Computed values

We ran r2SCAN+rVV10 on InAl3STe5 [Cm] (at 4.5 GPa) and found that its V/N is 26.5 Å³ per atom.

When Ti6HfAl [P-6m2] is calculated with HSE (remark: doubtful: it includes the strain energy of another functional's geometry), the heat of formation is -0.06 eV atom⁻¹.

When Cu3IrCd8 [Pm-3m] is calculated with optB86b-vdW, the N(E) within ~0.4 eV of EF is 0.404 states/eV per atom.

When TiSn3O8 [Immm] (+1% isotropic strain within the (001) plane) is calculated with r²SCAN, the V/N is 11.9 Å³ per atom.

When Sc2Co9Ga [P4/mmm] is calculated with BEEF-vdW, the N(E) within ~0.4 eV of EF is 1.288 states/eV per atom, the near-EF spin polarization is -79.65 % and the largest local spin magnetic moment μ_spin is 1.669 μ_B.

We ran PET-OMAD-S (machine-learned potential) on Au2AgCu2Ga2 [C2/m] and found that its GH is 18.75 GPa, its VRH Young's modulus is 53.41 GPa, its Poisson's ratio (Voigt–Reuss–Hill average) is 0.425, its polycrystalline longitudinal elastic wave velocity vl is 3.411 km s⁻¹, its S-wave velocity of the polycrystalline material is 1.235 km s⁻¹ and its Debye temperature from elastic wave velocities is 170.0 K.

We ran PBEsol+DMFT on MoIrCo6 [P4/mmm] and found that its largest long-lived d-shell local moment in the paramagnetic state is 0.488 μ_B, its instantaneous d-shell moment (maximum over sites) is 1.757 μ_B and its quasiparticle mass enhancement is 1.598.

When Tl5AuO2Se [P4/mmm] is calculated with MACE-MPA-0 (machine-learned potential), the V/N is 30.2 Å³ per atom.